DFT results

According to HSEsol, Cd7Hg16Mg8PbS32 [I-42m] (anion: S) has an energy of hydrolysis to H2S of -0.24 eV per H₂O.
According to DFT (r2SCAN), AlS [R3m] (anion: S) has an energy of hydrolysis to H2S of -2.06 eV per H₂O.
According to DFT (r2SCAN), BaCsAsS4 [Pnma] (anion: S) has an energy of hydrolysis to H2S of 0.27 eV per H₂O.